Ga3AgAs2Se2 (P-4m2) by r2SCAN+rVV10 -> density 5.51 g/cm3, decomposition energy (negative if stable) 18 meV/atom, cohesive energy 3.43 eV atom⁻¹
AgLi4F5 (C2/m) by DFT-r2SCAN -> density 3.92 g/cm3, decomposition energy (negative if stable) 52 meV/atom, cohesive energy 4.07 eV atom⁻¹
Ga4Ti2Sc (I4/mmm) by DFT-r2SCAN -> density 5.92 g/cm3, decomposition energy (negative if stable) -7 meV/atom, cohesive energy 4.11 eV atom⁻¹, D(E_F) 0.49 per eV per atom
Y5S7 (C2/m) by DFT-r2SCAN -> density 4.04 g/cm3, cohesive energy 5.84 eV atom⁻¹, D(E_F) 0.118 per eV per atom [measured: density 4.18 g/cm³ (X-ray)]
Cr8NiCu3S16 (R3m) by DFT-r2SCAN -> density 4.12 g/cm3, decomposition energy (negative if stable) 2 meV/atom, cohesive energy 4.16 eV atom⁻¹, D(E_F) 0.36 per eV per atom
MgGeAs2 (I-42d) by r2SCAN+rVV10 -> density 4.20 g/cm3, decomposition energy (negative if stable) 13 meV/atom, cohesive energy 3.35 eV atom⁻¹
strontium aluminate (C2) by DFT-r2SCAN -> density 3.54 g/cm3, decomposition energy (negative if stable) 14 meV/atom, cohesive energy 6.21 eV atom⁻¹
monoclinic arsenic triselenide (P21/c) by r2SCAN+rVV10 -> density 4.91 g/cm3, decomposition energy (negative if stable) -34 meV/atom, cohesive energy 2.98 eV atom⁻¹ [measured: density 4.85 g/cm³ (monoclinic, single crystal, 293 K); As2Se3 (phase not stated): cohesive energy 2.93 eV per atom (heats of formation)]
CuLa2S4 (P21/c) by r2SCAN+rVV10 -> density 5.09 g/cm3, decomposition energy (negative if stable) 1 meV/atom, cohesive energy 5.46 eV atom⁻¹
AgTlO2 (R-3m) by DFT-r2SCAN -> density 8.78 g/cm3, decomposition energy (negative if stable) -8 meV/atom, cohesive energy 3.21 eV atom⁻¹
Nb2TaO6 (P42/mnm) by DFT-r2SCAN -> density 7.19 g/cm3, decomposition energy (negative if stable) 37 meV/atom, cohesive energy 7.02 eV atom⁻¹, D(E_F) 0.24 per eV per atom
Mg2TeO5 (C2/c) by DFT-r2SCAN -> density 4.80 g/cm3, decomposition energy (negative if stable) 10 meV/atom, cohesive energy 4.60 eV atom⁻¹
Pb2TeO5 (C2/c) by r2SCAN+rVV10 -> density 8.87 g/cm3, decomposition energy (negative if stable) -33 meV/atom, cohesive energy 4.17 eV atom⁻¹ [measured: density 8.806 g/cm³ (ottoite, calculated from X-ray cell)]
ZnHgSeS (R3m) by r2SCAN+rVV10 -> density 6.55 g/cm3, decomposition energy (negative if stable) 84 meV/atom, cohesive energy 2.58 eV atom⁻¹
ZnHf2 (I4/mmm) by DFT-r2SCAN -> density 12.02 g/cm3, decomposition energy (negative if stable) -14 meV/atom, cohesive energy 4.98 eV atom⁻¹, D(E_F) 0.67 per eV per atom
Sn6Zn3Ca2 (Cmcm) by DFT-r2SCAN -> density 6.06 g/cm3, decomposition energy (negative if stable) 36 meV/atom, cohesive energy 2.83 eV atom⁻¹, D(E_F) 0.23 per eV per atom
Ni5Al6 (Immm) by DFT-r2SCAN -> density 5.51 g/cm3, decomposition energy (negative if stable) 25 meV/atom, cohesive energy 4.71 eV atom⁻¹, D(E_F) 0.42 per eV per atom
AlIn3P4 (I-42m) by DFT-r2SCAN -> density 4.23 g/cm3, decomposition energy (negative if stable) 3 meV/atom, cohesive energy 3.51 eV atom⁻¹
Sc3VO6 (R-3) by r2SCAN+U -> density 4.07 g/cm3, decomposition energy (negative if stable) 3 meV/atom
Li2RuO3 (P21/m) by DFT-r2SCAN -> density 5.21 g/cm3, decomposition energy (negative if stable) -12 meV/atom, cohesive energy 4.71 eV atom⁻¹, D(E_F) 0.04 per eV per atom
TiHf3C4 (Cmmm) by DFT-r2SCAN -> density 10.98 g/cm3, decomposition energy (negative if stable) 39 meV/atom, cohesive energy 7.80 eV atom⁻¹, D(E_F) 0.12 per eV per atom
scheelite calcium tungstate by DFT-r2SCAN -> density 6.13 g/cm3, decomposition energy (negative if stable) -135 meV/atom, cohesive energy 6.44 eV atom⁻¹ [measured: density 6.1 g/cm³ (scheelite, synthetic)]
Ta3Si2 (P4/mbm) by DFT-r2SCAN -> density 12.74 g/cm3, decomposition energy (negative if stable) 44 meV/atom, cohesive energy 7.25 eV atom⁻¹, D(E_F) 0.57 per eV per atom
Li2NaBP2O8 (P-1) by r2SCAN+rVV10 -> density 2.73 g/cm3, decomposition energy (negative if stable) -8 meV/atom, cohesive energy 5.46 eV atom⁻¹ [measured: density 2.684 g/cm³ (triclinic, single crystal, from X-ray cell)]